Simulation summary

- LaGe (Cmcm): r2SCAN real relative permittivity (n² − k²) at 633 nm 6.0, ε2 at 633 nm 16
- tetragonal Ca2CuZn3Ga4 (P-4m2): r2SCAN real relative permittivity (n² − k²) at 633 nm -13, ε2 at 633 nm 14
- orthorhombic MgAgCd2 (Pmmn): r2SCAN real relative permittivity (n² − k²) at 633 nm -23, ε2 at 633 nm 35
- tetragonal PdSn4 (P4/nbm): r2SCAN real relative permittivity (n² − k²) at 633 nm -22, ε2 at 633 nm 26
- orthorhombic Cu3Te2S (Cmcm): r2SCAN real relative permittivity (n² − k²) at 633 nm 5.6, ε2 at 633 nm 13
- orthorhombic Ca3Cu7Ge4 (Imm2): r2SCAN real relative permittivity (n² − k²) at 633 nm -3.7, ε2 at 633 nm 20
- Nb2SiTe4 (P2/m): r2SCAN+rVV10 real relative permittivity (n² − k²) at 633 nm 14, ε2 at 633 nm 11
- orthorhombic La4PtAu3 (Pmm2): r2SCAN real relative permittivity (n² − k²) at 633 nm -7.5, ε2 at 633 nm 12
- HfTaIr2 (P4/mmm): r2SCAN real relative permittivity (n² − k²) at 633 nm 9.3, ε2 at 633 nm 16
- MgPt2P (Pnma): r2SCAN real relative permittivity (n² − k²) at 633 nm 3.9, ε2 at 633 nm 12
- orthorhombic HfZrAuN (Cmcm): r2SCAN real relative permittivity (n² − k²) at 633 nm -0.30, ε2 at 633 nm 23
- La4Rh7Bi6 (Im-3m): r2SCAN real relative permittivity (n² − k²) at 633 nm 2.0, ε2 at 633 nm 15
- Ni6Au2NS (R-3m): r2SCAN real relative permittivity (n² − k²) at 633 nm 1.3, ε2 at 633 nm 12
- hexagonal NbPtSi (P-62m): r2SCAN real relative permittivity (n² − k²) at 633 nm 9.9, ε2 at 633 nm 19
- triclinic Mg2Ga7Al2 (P-1): r2SCAN real relative permittivity (n² − k²) at 633 nm -27, ε2 at 633 nm 37
- orthorhombic ScHfZn4 (Pmmm): r2SCAN real relative permittivity (n² − k²) at 633 nm -5.1, ε2 at 633 nm 14
- BaCaGa2 (Pnma): r2SCAN real relative permittivity (n² − k²) at 633 nm 2.9, ε2 at 633 nm 20
- tetragonal CaPt4P2 (P42/mnm): r2SCAN real relative permittivity (n² − k²) at 633 nm -3.7, ε2 at 633 nm 19
- orthorhombic ScZr2Sn (Cmcm): r2SCAN real relative permittivity (n² − k²) at 633 nm -0.33, ε2 at 633 nm 23
- rhombohedral LaCu2Ga (R-3m): r2SCAN real relative permittivity (n² − k²) at 633 nm -7.0, ε2 at 633 nm 13
- ScHf3Te8 (R-3m): r2SCAN+rVV10 real relative permittivity (n² − k²) at 633 nm -0.53, ε2 at 633 nm 13
- tetragonal Sc2ZrRu3 (P4/mmm): r2SCAN real relative permittivity (n² − k²) at 633 nm 6.6, ε2 at 633 nm 18
- MgZr2TiC (P4/mmm): r2SCAN real relative permittivity (n² − k²) at 633 nm 5.4, ε2 at 633 nm 18
- YAg2Al3 (P6/mmm): r2SCAN real relative permittivity (n² − k²) at 633 nm 4.6, ε2 at 633 nm 32
- tetragonal ZnIn2Sn (P4/mmm): r2SCAN real relative permittivity (n² − k²) at 633 nm -42, ε2 at 633 nm 24
- hexagonal ScCuZn (P-62m): r2SCAN real relative permittivity (n² − k²) at 633 nm 1.4, ε2 at 633 nm 18
- BaMnZnP (P4/nmm): r2SCAN+rVV10 real relative permittivity (n² − k²) at 633 nm 0.49, ε2 at 633 nm 8.3
- orthorhombic Y4NiSn8 (Pmm2): r2SCAN real relative permittivity (n² − k²) at 633 nm -1.1, ε2 at 633 nm 20
- Ti2TaBi (P4/mmm): r2SCAN real relative permittivity (n² − k²) at 633 nm 6.1, ε2 at 633 nm 22
- LiScAgIn (F-43m): r2SCAN real relative permittivity (n² − k²) at 633 nm 7.2, ε2 at 633 nm 20
- orthorhombic La5SbSe4 (Immm): r2SCAN+rVV10 real relative permittivity (n² − k²) at 633 nm 2.2, ε2 at 633 nm 3.4
- HfNi6Ga (P4/mmm): r2SCAN real relative permittivity (n² − k²) at 633 nm -8.2, ε2 at 633 nm 35